DFT results

crystal & space group & functional & remark & largest long-lived d-shell local moment in the paramagnetic state [μ_B] & maximum short-time (τ = 0) d-shell moment [μ_B] & ratio of the quasiparticle effective mass to the band mass \\
\hline
TaFeIr$_2$ & I$\bar{4}$m2 & PBEsol+DMFT & not the ground state & 1.504 & 2.252 & 2.302 \\